Simulation summary

r²SCAN run on BaZn₁₃ (Fm3̄c) finished: mass density = 7.24 g cm⁻³, ΔE vs. competing phases = -50 meV per atom, cohesive energy of the solid = 1.73 eV per atom, Fermi-level density of states = 0.15 per eV per atom
r²SCAN run on Th3RuAsO5 (P4/nmm) finished: mass density = 10.14 g cm⁻³, ΔE vs. competing phases = 13 meV per atom, cohesive energy of the solid = 7.44 eV per atom, Fermi-level density of states = 0.30 per eV per atom
r2SCAN+rVV10 run on F₆Hg₃Ta (C2/m) finished: mass density = 9.08 g cm⁻³, cohesive energy of the solid = 4.02 eV per atom, Fermi-level density of states = 0.072 per eV per atom
r2SCAN+U run on Ni₅O₈Si (F4̄3m) finished: mass density = 5.57 g cm⁻³, ΔE vs. competing phases = 54 meV per atom, Fermi-level density of states = 0.26 per eV per atom
r²SCAN run on hexagonal yttrium orthoaluminate finished: mass density = 4.63 g cm⁻³, ΔE vs. competing phases = 113 meV per atom, cohesive energy of the solid = 6.77 eV per atom [observed: YAlO3 (orthorhombic perovskite, Pnma): density 5.35 g/cm³]
r2SCAN+rVV10 run on NaSe₂Ta (P6₃/mmc) finished: mass density = 7.55 g cm⁻³, ΔE vs. competing phases = -17 meV per atom, cohesive energy of the solid = 4.83 eV per atom
r²SCAN run on B₄FeMn₂ (Immm) finished: mass density = 6.04 g cm⁻³, ΔE vs. competing phases = 87 meV per atom, cohesive energy of the solid = 5.39 eV per atom, Fermi-level density of states = 0.34 per eV per atom
r²SCAN run on Na₂S₆Ta₃ (R32) finished: mass density = 6.13 g cm⁻³, ΔE vs. competing phases = 10 meV per atom, cohesive energy of the solid = 5.33 eV per atom, Fermi-level density of states = 0.30 per eV per atom
r²SCAN run on Zr3TiN4 (R-3m) finished: mass density = 6.86 g cm⁻³, ΔE vs. competing phases = 48 meV per atom, cohesive energy of the solid = 7.02 eV per atom, Fermi-level density of states = 0.34 per eV per atom
r²SCAN run on KNa₅O₈P₂ (P2₁) finished: mass density = 2.60 g cm⁻³, cohesive energy of the solid = 4.59 eV per atom
r2SCAN+rVV10 run on ErNbO₆Sr₂ (C2/m), NSP calculation finished: mass density = 6.37 g cm⁻³
r2SCAN+rVV10 run on Bi₂GaS₄ (P4̄m2) finished: mass density = 5.80 g cm⁻³, ΔE vs. competing phases = 181 meV per atom, cohesive energy of the solid = 3.29 eV per atom, Fermi-level density of states = 0.45 per eV per atom
r²SCAN run on CN₃Ta₄ (P6̄m2) finished: mass density = 14.78 g cm⁻³, ΔE vs. competing phases = 102 meV per atom, cohesive energy of the solid = 7.81 eV per atom, Fermi-level density of states = 0.44 per eV per atom
r²SCAN run on Ba₂Fe₄OS₅ (Pmm2) finished: mass density = 4.31 g cm⁻³, ΔE vs. competing phases = 52 meV per atom, cohesive energy of the solid = 4.69 eV per atom
r²SCAN run on GeRu₂Ti (Fm3̄m) finished: mass density = 9.73 g cm⁻³, ΔE vs. competing phases = -208 meV per atom, cohesive energy of the solid = 6.05 eV per atom
r²SCAN run on tetragonal inverse spinel zinc germanate finished: mass density = 6.11 g cm⁻³, ΔE vs. competing phases = -29 meV per atom, cohesive energy of the solid = 4.35 eV per atom [observed: Zn2GeO4 (hexagonal, R-3): density 4.82 g/cm³]